First-principles data

compound	space group	case	functional	remark	result
hexagonal GaN	-	F-Zn pair (FN–ZnGa), charge 0, spin 1/2, about C1 symmetry, nucleus: N with 4 Ga at 1.94 to 1.96 Å, 1.96 Å from the atom with the most spin, the higher in isotropic coupling's size of 2 such	DD-PBE0 on HSE06 geometries	this charge is never the stable one	isotropic ¹⁴N hyperfine coupling a 29.2 MHz; axial ¹⁴N hyperfine coupling b (A∥ = a + 2b) 2.85 MHz; quadrupole coupling eQVzz/h of ¹⁴N -0.09 MHz; net spin on the atom (in its Voronoi cell) 0.065 electrons
wurtzite AlN	P63mc	Zn on Al's site next to Zr on Al's site, charge +1, spin 1/2, about Cs symmetry, nucleus: N with 4 Al at 1.89 to 1.90 Å, 2.92 Å from the atom with the most spin	DD-PBE0 on HSE06 geometries	-	isotropic ¹⁴N hyperfine coupling a 2.57 MHz; axial ¹⁴N hyperfine coupling b (A∥ = a + 2b) 2.63 MHz; quadrupole coupling eQVzz/h of ¹⁴N 0.31 MHz; net spin on the atom (in its Voronoi cell) 0.046 electrons
h-BN	-	C-Si pair (CN–SiB), at the measured lattice, charge +1, spin 1/2, about Cs symmetry, nucleus: N with 2 B at 1.44 to 1.45 Å and 1 Si at 1.67 Å, 2.76 Å from the atom with the most spin, mean of 2 alike	PBEsol on HSE06 geometries	-	isotropic ¹⁴N hyperfine coupling a 1.37 MHz; axial ¹⁴N hyperfine coupling b (A∥ = a + 2b) 1.26 MHz; quadrupole coupling eQVzz/h of ¹⁴N -1.17 MHz; net spin on the atom (in its Voronoi cell) 0.021 electrons
monoclinic O$_{2}$Zr	P2$_{1}$/c	Al-N pair (AlZr–NO), charge -1, spin 1/2, on the O site with 3 Zr at a mean 2.09 Å, about C1 symmetry, nucleus: N with 1 Al at 2.00 Å and 2 Zr at 2.20 to 2.22 Å, part of the defect and with the most spin	DD-PBE0 on HSE06 geometries	this charge is never the stable one	isotropic ¹⁴N hyperfine coupling a 18.8 MHz; axial ¹⁴N hyperfine coupling b (A∥ = a + 2b) 37.2 MHz; quadrupole coupling eQVzz/h of ¹⁴N 6.10 MHz; net spin on the atom (in its Voronoi cell) 0.877 electrons
sinoite (N$_{2}$OSi$_{2}$)	-	P-P pair (PSi–PSi), charge +1, spin 1/2, about C1 symmetry, nucleus: N with 1 P at 1.66 Å and 2 Si at 1.75 to 1.76 Å, 4.69 Å from the atom with the most spin	r²SCAN on HSE06 geometries	this charge is never the stable one; in a test radical the isotropic part was over 25% off the all-electron value	isotropic ¹⁴N hyperfine coupling a 5.57 MHz; axial ¹⁴N hyperfine coupling b (A∥ = a + 2b) 1.40 MHz
beta-N$_{4}$Si$_{3}$	-	Hg atom occupying a Si lattice site (HgSi), charge +1, spin 3/2, about C1 symmetry, nucleus: N with 2 Si at 1.71 Å and 1 Hg at 2.15 Å, 3.19 Å from the atom with the most spin	HSE06	the ground state is unsure	isotropic ¹⁴N hyperfine coupling a 6.96 MHz; axial ¹⁴N hyperfine coupling b (A∥ = a + 2b) 10.1 MHz; quadrupole coupling eQVzz/h of ¹⁴N 4.20 MHz; field-gradient asymmetry η 0.52; net spin on the atom (in its Voronoi cell) 0.613 electrons; net s spin on the atom (in its PAW sphere) 0.015 electrons
monoclinic HfO$_{2}$	-	N-Sr pair (NO–SrHf), charge +2, spin 1/2, on the O site with 3 Hf at a mean 2.08 Å, about C1 symmetry, nucleus: N with 2 O at 1.34 to 1.38 Å, 3 Hf at 2.44 to 2.91 Å and 1 Sr at 2.99 Å, part of the defect and with the most spin	r²SCAN on HSE06 geometries	in a test radical the isotropic part was over 25% off the all-electron value	isotropic ¹⁴N hyperfine coupling a 62.6 MHz; axial ¹⁴N hyperfine coupling b (A∥ = a + 2b) 43.2 MHz